Calculated properties

- RhNb, (001)-oriented film, about 11 Å thick, with V for the outermost Nb: PBEsol electronic density of states near the Fermi level (within about 0.2 eV) 1.017 states/eV per atom, spin polarization near the Fermi level -1.82 %, largest local magnetic moment (spin contribution) 1.324 μB
- AgTiZr, (100)-oriented film, about 9 Å thick, with Cu for the outermost Ag: HSE06 electronic density of states near the Fermi level (within about 0.2 eV) 0.550 states/eV per atom, spin polarization near the Fermi level 11.69 %, largest local magnetic moment (spin contribution) 1.331 μB
- Sb4SeTe5(100) surface (Imm2), 8.7 Å film: SG4 electronic density of states near the Fermi level (within about 0.2 eV) 0.375 states/eV per atom
- BaMg2Ag2Ga2 (R-3m): BLYP electronic density of states near the Fermi level (within about 0.2 eV) 0.529 states/eV per atom
- La4CuZn (P4/mmm): WC electronic density of states near the Fermi level (within about 0.2 eV) 1.249 states/eV per atom
- HfTa2Ge2 (P4/mbm), (100) surface, 13.9 Å film: PBEsol electronic density of states near the Fermi level (within about 0.2 eV) 0.581 states/eV per atom
- AlMoNbTi(110) surface (P4mm), 9.2 Å film: v2-sregTM electronic density of states near the Fermi level (within about 0.2 eV) 0.844 states/eV per atom
- V2Ru, (0001) film, about 13 Å thick ({111} on the underlying cubic axes), with Nb for the outermost V: PBEsol electronic density of states near the Fermi level (within about 0.2 eV) 0.841 states/eV per atom
- Al5CoRh4(110) surface (P4/mmm), 8.3 Å film: LDA electronic density of states near the Fermi level (within about 0.2 eV) 0.479 states/eV per atom, largest local magnetic moment (spin contribution) 0.005 μB
- Mg2Pd (I4/mcm), (100) surface, 6.3 Å film: r2SCAN electronic density of states near the Fermi level (within about 0.2 eV) 0.422 states/eV per atom
- Sc2Fe2CSn2(010) surface (C2/m), 5.1 Å film: r2SCAN electronic density of states near the Fermi level (within about 0.2 eV) 0.491 states/eV per atom, spin polarization near the Fermi level -36.52 %, largest local magnetic moment (spin contribution) 2.200 μB
- Pt3YAs(100) surface (I4mm), 8.0 Å film: r2SCAN+SOC electronic density of states near the Fermi level (within about 0.2 eV) 0.621 states/eV per atom
- delta-TiH2 (Fm-3m), (111) surface, 12.6 Å film: LDA (remark: doubtful: the average over energy may be far from the value at the Fermi level itself, and can even change the other way) electronic density of states near the Fermi level (within about 0.2 eV) 0.723 states/eV per atom
- Zn5AuPd4(110) surface (P4/mmm), 4.1 Å film: HSE06 electronic density of states near the Fermi level (within about 0.2 eV) 0.315 states/eV per atom
- Ni2ZrSi2(100) surface (P4/nmm), 3.8 Å film: PBEsol electronic density of states near the Fermi level (within about 0.2 eV) 0.630 states/eV per atom
- Ti2PdCu2Zn2 (R-3m), (10-11) surface, 3.6 Å film: PBEsol electronic density of states near the Fermi level (within about 0.2 eV) 0.986 states/eV per atom, spin polarization near the Fermi level 19.65 %, largest local magnetic moment (spin contribution) 0.438 μB